First-principles data

ZnCdMg<sub>2</sub>O<sub>4</sub> [P3m1], under biaxial strain of -1.2% in the (0001) plane by PBEsol+D4 -> hole conductivity effective mass (directional harmonic mean) 0.923 m0, E<sub>strain</sub> 1.801 meV/atom, avg. in-plane stress (+ = tension) -1.945 GPa
AlAgSr<sub>2</sub> [P2<sub>1</sub>/m] by hybrid DFT (HSE06) -> V/N 34 Å³/atom
RbLiAg2Se2 [C2/m] by DFT (PBEsol) (remark: without LO-TO splitting) -> ω<sub>max</sub>(Γ) 500 cm⁻¹
C<sub>2</sub>H<sub>4</sub>N<sub>2</sub>O<sub>2</sub> [P2<sub>1</sub>/c] by LAK -> calculated direct band gap 3.955 eV
Zr<sub>3</sub>Sr<sub>2</sub>O<sub>8</sub> [C2/m] by evGW@r²SCAN -> calculated direct band gap 6.868 eV
PbZnCdSe<sub>4</sub> [I-4] by DFT (r2SCAN) -> calculated direct band gap 0.540 eV
phenanthrene (C<sub>14</sub>H<sub>10</sub>), at a pressure of 3 GPa by MACE-MPA-0+D3(BJ) (machine-learned potential) (remark: doubtful: it relaxed to a cell whose proportions differ from the given one's by over 8%) -> lowest optical phonon frequency at Γ (imaginary shown as negative) 58.24 cm⁻¹
Sc<sub>3</sub>LaSe<sub>6</sub> [Imm2] by SCAN -> calculated direct band gap 1.007 eV